Simulation summary

formula & symmetry & case & theory & result \\
\hline
monoclinic MgZr₃Pt₂PdAl₂ & Cm & neutral magnesium-on-platinum antisite (Mg_Pt), 27-atom cell, μ_i = μ_i(pure element) & PET-MAD-S 1.6 (machine-learned potential) & defect formation energy 3.3 eV \\
CsRbInBiI6 & R3 & - & r2SCAN0 & calculated energy band gap 2.1 eV \\